Simulation summary

PBEsol predicts that orthorhombic TaPt (Cmcm) (-1.5% (010) biaxial strain) has an electronic DOS in a window of about ±0.2 eV centered on the Fermi energy of 0.926 states/eV per atom, a mean carrier speed at the Fermi energy of 3.881 10⁵ m/s, an E_strained − E_unstrained of 9.560 meV/atom and a mean biaxial stress (tension positive) of -6.084 GPa.
SevenNet-l3i5 (machine-learned potential) predicts that PdPt3Ag2Ga2 (I4mm) has a GH of 32.40 GPa, a Young's modulus E in the Hill approximation of 91.06 GPa, a maximum phonon frequency at Γ (simulation cell) of 225.7 1/cm, a mixing energy relative to Pt2AgGa and Pd2AgGa in the P4/mmm structure of 0.386 meV/atom, a ν_VRH of 0.405 and a longitudinal sound velocity vl (polycrystalline) of 3.850 km/s.
PBEsol predicts that tetragonal LiZn2GaS4 (I-42m) (P = 5 GPa) has an average volume per atom of 18.1 Å^3/atom.
PBEsol predicts that Mn2CoZn (P4mm) (+0.75% biaxial strain in the (100) plane) (remark: doubtful) has a net spin moment of 0.36 μB/atom.
SevenNet-l3i5 (machine-learned potential) gives InPO4 (Cmmm) a min. optical phonon freq. at Γ (imag. as negative) of -107.3 1/cm.
PBEsol predicts that Y2CN2O2 (P63/mmc) (+2.25% uniaxial strain along [0001], other dimensions held) has an E_strained − E_unstrained of 5.127 meV/atom and a longitudinal stress in uniaxial tension (+) or compression (−) of 5.256 GPa.
r2SCAN+SOC predicts that MoHfTaC3 (Imm2) has an average volume per atom of 11.2 Å^3/atom.
PBEsol gives trigonal SrBeSbH (P3m1) a formation energy from the elements of -0.64 eV per atom.
r2SCAN+rVV10 gives monoclinic VCo (P2/m) an average volume per atom of 11.3 Å^3/atom.
MS2 predicts that gold has an electronic DOS in a window of about ±0.4 eV centered on the Fermi energy of 0.318 states/eV per atom.
EAM (force field) gives orthorhombic CoNiAgAl (Pmm2) (remark: without LO-TO splitting) a maximum zone-center phonon frequency (no LO-TO splitting) of 317 1/cm.
r2SCAN+SOC gives rhombohedral KAg2YCl6 (R-3) a theoretical minimum direct band gap of 3.769 eV.